r²SCAN predicts that Al3BrGe3Li4O12 (P-43n, no. 218) has a shortest Al–O bond length of 1.75 Å, a shortest Ge–O bond length of 1.75 Å, a shortest Li–O bond length of 2.00 Å and a shortest Li–Br bond length of 2.68 Å.

r²SCAN predicts that the 121Sb Mössbauer spectrum of Au4In3Sb3 (P3m1) has a ⟨δ⟩ relative to InSb of -3.17 mm/s.